DFT results

## SiO$_2$(101) (α-cristobalite, 4.9 single silanols/nm²), band of the bend of OH bonded to Hf and Si (one mode per cell) at the reacting site after the step O-HfCl3* + Me2NNH2 → O-HfCl2(NHNMe2)* + HCl (earlier: HfCl4 binds at O-H and loses Cl as HCl), simulation cell of 1.6 nm²
PBEsol results
remark: such values missed their lab check in r2SCAN+rVV10; the product may have lower forms
harmonic wavenumber: 944 cm-1